Simulation summary

compound  symmetry  case  theory  result  observed
Tb2Ni2In  Cmmm  (010) surface, ending in Tb over Ni and, on the other side, ending in In over Tb  DFT-r2SCAN  mean surface energy γ 1.23 J/m2; mean surface stress (fxx + fyy)/2 (tension positive) 0.6 N/m  -
Fe5Co6Al  Immm  (011) surface, ending in half a plane of Fe over Co and Al and, on the other side, ending in half a plane of Fe over Co, Fe and Co  DFT-r2SCAN  mean surface energy γ 2.92 J/m2; mean surface stress (fxx + fyy)/2 (tension positive) 2.8 N/m  -
cubic CdNi₄Pr(311)  F4̄3m  terminated by half a layer of Ni over Pr and, on the other side, terminated by half a layer of Ni over Cd  DFT-r2SCAN  mean surface energy γ 1.60 J/m2; mean surface stress (fxx + fyy)/2 (tension positive) 2.0 N/m  -
trigonal PdCoSb₂(101̄1)  P3̄m1  terminated by Co over Sb and, on the other side, terminated by Sb over Pd  DFT-r2SCAN  mean surface energy γ 1.04 J/m2; mean surface stress (fxx + fyy)/2 (tension positive) 0.6 N/m  -
rhombohedral SrSc₃B₄O₁₂(112̄0)  R32  terminated by O over 2 O and Sc and, on the other side, terminated by 4 O over 2 Sc  DFT-r2SCAN  mean surface energy γ 1.15 J/m2; mean surface stress (fxx + fyy)/2 (tension positive) 0.5 N/m  -
triclinic FeBiOTe₂(010)  P1  terminated by Te over Te and 2 Fe and, on the other side, terminated by O over 2 Bi  DFT-r2SCAN  mean surface energy γ 0.40 J/m2; mean surface stress (fxx + fyy)/2 (tension positive) 0.4 N/m  -
monoclinic CoZnSr₃O₆(001)  C2/c  terminated by O over Sr and, on the other side, terminated by O over Co  r²SCAN+U  mean surface energy γ 1.31 J/m2; energy of occupied surface states above the valence band maximum 0.62 eV; mean surface stress (fxx + fyy)/2 (tension positive) 0.1 N/m  -
Cr3PtN  P-4m2  (100) surface, ending in Cr2N over CrPt and, on the other side, ending in CrPt over Cr2N  DFT-r2SCAN  mean surface energy γ 1.81 J/m2; mean surface stress (fxx + fyy)/2 (tension positive) 1.8 N/m  -
t-elemental selenium(112̄0)  -  terminated by 2 Se over Se and, on the other side, terminated by Se over 2 Se  r²SCAN+rVV10  mean surface energy γ 0.22 J/m2; mean surface stress (fxx + fyy)/2 (tension positive) 0.2 N/m  Se (P3121): mean surface energy 0.291 J/m² (sessile drop)
tetragonal IrTbSi₃(101)  I4mm  terminated by Tb over Si and, on the other side, terminated by Si over Si and Ir  DFT-r2SCAN  mean surface energy γ 1.40 J/m2; mean surface stress (fxx + fyy)/2 (tension positive) 1.5 N/m  -
Pt8Al21  I41/a  (110) surface, ending in Al over Pt, Al, 2 Al (out of 3 Al) and Pt and, on the other side, ending in Al (out of 3 Al) over Al, PtAl and Al  DFT-r2SCAN  mean surface energy γ 1.52 J/m2; mean surface stress (fxx + fyy)/2 (tension positive) 1.3 N/m  -
Cu3Au-type Ir₃Ti(110)  -  terminated by TiIr over 2 Ir and, on the other side, terminated by 2 Ir over TiIr  DFT-r2SCAN  mean surface energy γ 3.02 J/m2; mean surface stress (fxx + fyy)/2 (tension positive) 2.1 N/m  -
cubic Ti₄ON₃(210)  Pm3̄m  terminated by Ti₂ON over Ti₂N₂ and, on the other side, terminated by Ti₂N₂ over Ti₂ON  DFT-r2SCAN  mean surface energy γ 2.11 J/m2; mean surface stress (fxx + fyy)/2 (tension positive) 2.0 N/m  -
HfRh4Zn2Ga  P4/mmm  (101) surface, ending in 2 Zn over Rh and, on the other side, ending in Rh over Rh and HfGa  DFT-r2SCAN  mean surface energy γ 2.36 J/m2; mean surface stress (fxx + fyy)/2 (tension positive) 1.7 N/m  -
tetragonal Al₂ScY(100)  P4/mmm  terminated by 2 Al over YSc and, on the other side, terminated by YSc over 2 Al  DFT-r2SCAN  mean surface energy γ 1.51 J/m2; mean surface stress (fxx + fyy)/2 (tension positive) 0.9 N/m  -
Y4Fe3B6  C2/m  (110) surface, ending in Y over 2 B and Fe and, on the other side, ending in Y over 2 B and Y  DFT-r2SCAN  mean surface energy γ 1.82 J/m2; mean surface stress (fxx + fyy)/2 (tension positive) 1.9 N/m  -
monoclinic Al₂Ag₂Te₃S(110)  C2  terminated by Ag over Te and, on the other side, terminated by Te over Al, Te and Al  r²SCAN+rVV10  mean surface energy γ 0.45 J/m2; mean surface stress (fxx + fyy)/2 (tension positive) 0.4 N/m  -
Ni3Sn(PO4)4  Pm  (010) surface, ending in 2 O over Ni2P2O4 and, on the other side, ending in O over O and NiSnP2O4  DFT-r2SCAN  mean surface energy γ 0.54 J/m2; mean surface stress (fxx + fyy)/2 (tension positive) -0.4 N/m  -
AlFe₂O₄ spinel(111)  Fd3̄m  terminated by Fe over Al and, on the other side, terminated by Al over 4 O  DFT-r2SCAN  mean surface energy γ 1.90 J/m2; mean surface stress (fxx + fyy)/2 (tension positive) -3.6 N/m  -
trigonal GaCo₂Ge₂(101̄0)  P3̄m1  terminated by CoGe over CoGe and, on the other side, terminated by Ga over CoGe  DFT-r2SCAN  mean surface energy γ 1.31 J/m2; mean surface stress (fxx + fyy)/2 (tension positive) 2.4 N/m  -
tetragonal Sr₅TeSe₄(110)  I4/m  terminated by SrTe over SrSe and, on the other side, terminated by SrSe over SrSe and SrSe  r²SCAN+rVV10  mean surface energy γ 0.69 J/m2; mean surface stress (fxx + fyy)/2 (tension positive) 0.5 N/m  -
hexagonal In₃CoY₈(101̄1)  P6₃mc  terminated by Y over 2 In and, on the other side, terminated by Co over YIn  DFT-r2SCAN  mean surface energy γ 1.20 J/m2; mean surface stress (fxx + fyy)/2 (tension positive) 0.5 N/m  -
orthorhombic In₅Sr₃(001)  Cmcm  terminated by SrIn over Sr and, on the other side, terminated by Sr over In  DFT-r2SCAN  mean surface energy γ 0.64 J/m2; mean surface stress (fxx + fyy)/2 (tension positive) 0.4 N/m  -
tetragonal InCd₂CuS₄(110)  I4̄2m  terminated by S over 2 Cd and, on the other side, terminated by CuInS₂ over S  DFT-r2SCAN  mean surface energy γ 0.49 J/m2; mean surface stress (fxx + fyy)/2 (tension positive) 0.1 N/m  -